(101) surface of α-cristobalite SiO2 with a single-silanol density of 4.9 nm⁻², C atom (in C4H10AlO4; bonded to H, O and 2 C) of the adsorbed product of the step O-AlMe(OiPr)* + O3 → O-Al(OiPr)(OOOMe)* (earlier: AlMe2(OiPr) monomer binds at O-H and loses Me as CH4), adsorbed at an areal density of 0.61/nm² by HSE06 ΔSCF on r2SCAN+rVV10 geometries (remark: not checked against measurements; the product may have lower forms) → ΔE_B(C 1s) relative to C bound to H, O and 2 C in the free Me2Al(OiPr) molecule 0.06 eV
hydroxylated monoclinic HfO2(001), with 7.6 bridging OH per nm², C atom (in C6H18N3Sn; bonded to 3 H and N; C-N 1.48 Å; one of 5 alike) of the adsorbed product of the step O-H* + Sn(NMe2)4 → O-Sn(NMe2)3* + HNMe2, coverage 0.95 per nm² by PBEsol ΔSCF on r2SCAN+rVV10 geometries (remark: not checked against measurements; the product may have lower forms) → C 1s core-level shift relative to C bonded to 3 H and N in gas-phase Sn(NMe2)4 -0.82 eV
O(2×2)/Ru(0001) surface with hcp-site O at 1/4 ML coverage, C atom (bonded to 3 H and Al; one of 2 alike) of intact adsorbed AlMe2(OiPr), adsorbed at an areal density of 0.99/nm² by r2SCAN ΔSCF on r2SCAN+rVV10 geometries (remark: not checked against measurements) → C 1s XPS chemical shift from C bound to 3 H and one Al in gas-phase (CH3)2AlOCH(CH3)2, with the work function of the surface before adsorption added -1.70 eV, initial-state part of the C 1s shift (relative to C bonded to 3 H and Al in gaseous AlMe2(OiPr), after adding the adsorbate-free surface's work function) -0.04 eV, final-state (screening) part of the C 1s shift (relative to C bonded to 3 H and Al in gaseous AlMe2(OiPr), after adding the adsorbate-free surface's work function) -1.66 eV